Computed values

formula; theory; remark; lg(k_f/s⁻¹) at 200 °C, site-normalised, unit coverages; lg(k_f/s⁻¹) at 300 °C, site-normalised, unit coverages; lg(k_f/s⁻¹) at 400 °C, site-normalised, unit coverages; log10(k_rev/s⁻¹) at 300 °C, per site at unit coverages
reaction Rh(CH3)(PF3)2* + H* → Rh(PF3)2* + CH4* on the Rh(111) surface; harmonic transition-state theory on rev-vdW-DF2; this method missed its lab check on barriers; 6.6; 7.8; 8.6; 5.7
surface reaction TiBr4(ads) + SiCl3(ads) → TiBr3(ads) + SiBrCl3(ads) on Si-terminated C54 TiSi2(111); harmonic transition-state theory on RPBE//rev-vdW-DF2; "close to its periodic image, so may depend on the cell's size; further bonds break past the saddle"; -6.6; -3.3; -0.9; -2.0